Relaxed structures from a DFT study of a free-standing (001) film of 6 cation layers cut from polar orthorhombic (Pca21) Hf0.5Zr0.5O2; polar axis c, Hf and Zr in alternate planes, with 1 × (O replaced by 2 F) on each face per 26 Å² cell, faces named by its polarization as cut

They can include metastable forms, forms that only their symmetry keeps from distorting, and reference structures, such as a clean host or a free molecule. Many lattices were held, and may come from another functional. Learned potentials proposed many of the starting structures, and made any amorphous part.

A film (4 F, 6 Hf, 22 O and 6 Zr atoms), relaxed in r2SCAN+rVV10:
38
Lattice="5.0381 0 0 -0.0016 5.2489 0 0 0 29.6" pbc="T T F"
F 0.958 3.917 6.989
O 1.305 1.23 7.18
F 3.358 3.578 7.694
Zr 0.052 2.364 8.092
Hf 2.059 5.097 8.383
O 3.784 0.906 8.693
O 0.586 3.9 9.466
O 1.07 1.33 9.72
O 2.875 4.373 10.327
Hf 4.548 0.215 10.652
Zr 1.717 2.874 11.089
O 3.425 1.761 11.352
O 0.147 4.012 12.07
O 0.662 1.263 12.305
O 2.43 3.497 13.009
Zr 4.152 2.397 13.286
Hf 1.281 5.041 13.702
O 3.008 0.851 13.975
O 4.783 3.905 14.686
O 0.256 1.349 14.913
O 2.031 4.403 15.624
Hf 3.758 0.213 15.898
Zr 0.887 2.857 16.314
O 2.609 1.757 16.591
O 4.377 3.992 17.294
O 4.892 1.242 17.53
O 1.615 3.494 18.248
Zr 3.322 2.38 18.511
Hf 0.491 5.039 18.948
O 2.164 0.882 19.273
O 3.969 3.924 19.88
O 4.453 1.354 20.134
O 1.256 4.348 20.907
Hf 2.98 0.156 21.217
Zr 4.987 2.889 21.508
F 1.681 1.676 21.906
O 3.734 4.024 22.42
F 4.081 1.336 22.611
